DFT results

According to WC, the (001) TiIrSi2 surface [P21/m] (18.1 Å film) (remark: doubtful: it includes the strain energy of another functional's geometry) has a γ_surf of 2.03 J m-2. According to PBE, AlIn3PAs3 [Pm] has a formation energy of -0.30 eV atom⁻¹. At the LDA level, the (010) surface of Li2VMoO4 [C2/m] (4.1 Å film) shows a density of states N(E) averaged over approximately EF ± 0.2 eV of 0.336 states/eV per atom, a spin polarization near EF of 1.02 % and a highest spin magnetic moment among all atomic sites of 0.492 μB. At the MACE-MPA-0 (machine-learned potential) level, the (11-20) CdInAlO4 surface [R3m] (5.0 Å film) shows a γ_surf of 0.91 J m-2. According to BLYP, TaNbVN3 [Amm2] (remark: doubtful: it includes the strain energy of another functional's geometry) has a formation energy of -1.01 eV atom⁻¹. At the PBEsol level, PbSn [Cm] shows a density ρ of 7.108 g cm⁻³, a nearest-neighbor distance averaged over all atoms of 2.887 angstrom, a unit cell dimension a of 15.76 angstrom, a cell length b of 4.744 angstrom, a cell parameter along the c axis of 8.266 angstrom and an angle β between the conventional lattice vectors a and c of 99.81 °. According to PBEsol, an indium dopant on a gallium site (In_Ga) in GaAl5As6 [P3m1] (1 in 4) has a substitution energy of 0.32 eV. At the HSE06 level, a sheet of P2Se3 [P21/c] (3 layers) shows an EA of 3.46 eV.